DFT results

formula; case; functional; remark; log10(k∞,max/s⁻¹) at 200 °C; log10(k∞,max/s⁻¹) at 300 °C; log10(k∞,max/s⁻¹) at 400 °C
gas-phase reaction InH2Et → InH2 + Et; -; a collision-limit estimate on PBE0-D3(BJ); not checked against measurements; -7.4; -2.9; 0.2
gas-phase reaction MoO2(iPr-amd)2 → MoO2(iPr-amd) + iPr-amd; iPr-amd: N,N'-diisopropylacetamidinato; a collision-limit estimate on r2SCAN-D4//PBE0-D3(BJ); not checked against measurements; -7.8; -2.5; 1.2
gas-phase reaction SeH(NH2) → SeH + NH2; -; a collision-limit estimate on r2SCAN-D4//PBE0-D3(BJ); not checked against measurements; -7.1; -2.9; 0.1
gas-phase reaction SiF(OH)3 → Si(OH)3 + F; -; a collision-limit estimate on CCSD(T)//PBE0-D3(BJ); not checked against measurements; -58.6; -45.4; -36.1
gas-phase reaction Rh(allyl)(cod) → Rh(allyl) + cod; cod: 1,5-cyclooctadiene; a collision-limit estimate on ωB97M(2)//PBE0-D3(BJ); not checked against measurements; -14.8; -8.8; -4.6
gas-phase reaction InCl2(OH) → InCl(OH) + Cl; -; a collision-limit estimate on ωB97M-V//PBE0-D3(BJ); not checked against measurements; -23.6; -16.6; -11.6
the gas-phase reaction Al(CH2Ph)Cl2 → AlCl2 + CH2Ph; -; a collision-limit estimate on ωB97M(2)//PBE0-D3(BJ); not checked against measurements; -13.7; -7.9; -3.9
the gas-phase reaction Li(tfac) → Li + tfac; tfac: trifluoroacetylacetonato; a collision-limit estimate on CCSD(T)//PBE0-D3(BJ); not checked against measurements; -38.1; -28.4; -21.7